{"formula": "regular C-C bond with added 2 H near the interface of SiO2 on the polar faces of 4H-SiC (model 4)", "case": "distance from interface 1 1.1 Å, within 4H-SiC, (0001) Si-face in contact with SiO2", "xc": "HISS", "remark": "one site in one model; a metastable level in HSE06; the same calculation in HSE06 missed its lab check", "Fermi level above the 4H-SiC VBM at which charge states -1 and -2 have equal formation energy [eV]": 3.09}